(001)-oriented Au3Ga2Al surface (Pmmn), 10.5 Å thick; DFT-HSE06; work function: 4.06 eV
(11-20)-oriented CaCdPH surface (P63mc), 4.2 Å thick; r2SCAN+D3(BJ)-ATM; electron affinity: 2.51 eV
SnAt2, nanosheet; DFT-HSE06; electron affinity: 3.86 eV
HfZr5Al6 (Ima2), widely separated impurity pair; BEEF-vdW (remark: doubtful: it includes the strain energy of another functional's geometry); interaction energy of the pair (negative for attraction): 0.003 eV
Pt2Al (Pnma), Sn substituting for Al, 1 in 8; N12; density of states within about 0.4 eV of the Fermi level: 0.353 states/eV per atom
(010)-oriented TiMnSb surface (Pnma), 7.6 Å thick; DFT-r2SCAN (remark: doubtful); work function: 4.07 eV
(10-10)-oriented C14 ZrV2 surface, 8.9 Å thick; SevenNet-l3i5 (machine-learned potential); surface energy: 1.80 J/m²
WTiO4 (P21), neutral Ti vacancy, 24-atom cell; DFT-PBEsol; density of states within about 0.4 eV of the Fermi level: 0.417 states/eV per atom
RbSmC2O6 (C2/c), (001) surface, 13.3 Å film; PET-OMat-S (machine-learned potential); surface energy: 0.29 J/m²
TiAu4 (C2/m), Ru substituting for Ti, 1 in 6; DFT-r2SCAN; substitution energy: 2.86 eV
GaS (R-3m), Mo atom occupying a Ga lattice site (Mo_Ga), 1-in-14 replacement; r2SCAN+D3(BJ)-ATM; net spin moment of the cell: 1 μB; largest spin moment on one atom: 0.679 μB
(001)-oriented B1 CrN surface, 6.1 Å thick; DFT-r2SCAN (remark: not the ground state; doubtful); work function: 3.89 eV
(001)-oriented wolframite-type GaTaO4 surface, 5.0 Å thick; DFT-r2SCAN; surface energy: 1.41 J/m²
ZnCd3Ge4N8 (P1); DFT-HSE06; density: 6.594 g/cm³; mean distance to the nearest neighbour: 1.935 Å; lattice constant a: 5.361 Å; lattice constant b: 5.583 Å; lattice constant c: 6.776 Å; mean distance from Zn to its 4 nearest neighbours: 2.104 Å
SnSi7C2Ge6 (Imm2), neutral O interstitial, 32-atom cell; N12; density of states within about 0.4 eV of the Fermi level: 0.168 states/eV per atom
MgPd2Ga (P4/mmm), Zn atom occupying a Ga lattice site (Zn_Ga), 1-in-8 replacement; DFT-HSE06; substitution energy: 0.20 eV
BaCoNiP2, (100)-oriented slab, ≈8 Å thick, Ba → Sr substitution at the outermost Ba sites; DFT-HSE06; density of states within about 0.2 eV of the Fermi level: 0.313 states/eV per atom
MgRuGa, (100)-oriented slab, roughly 10 angstroms thick, using the ordered phase's crystallographic axes, outermost gallium atoms replaced by indium; N12; density of states within about 0.2 eV of the Fermi level: 0.766 states/eV per atom
TaMoN (P4/nmm); WC; density of states within about 0.4 eV of the Fermi level: 0.243 states/eV per atom
Zr3NiSi3 (C2/m); DFT-PBEsol; formation energy: -1.02 eV per atom
Ti2Rh5Si (Pbam), neutral Ti vacancy defect (Vac_Ti), 32-atom host supercell, chemical potentials taken from the elemental phases; OFR2 (remark: doubtful: it includes the strain energy of another functional's geometry); formation energy: 3.91 eV
beta-RbCrCl3 (C2/m); PET-OMat-S (machine-learned potential) (remark: not the ground state); formation energy: -1.54 eV per atom
(110)-oriented Sc4FeGa3 surface (P4/mmm), 11.3 Å thick; DFT-PBEsol; surface energy: 1.58 J/m²
(100)-oriented CaHfIr surface (P4/nmm), 4.5 Å thick; vdW-DF-C09 (remark: doubtful); density of states within about 0.2 eV of the Fermi level: 0.767 states/eV per atom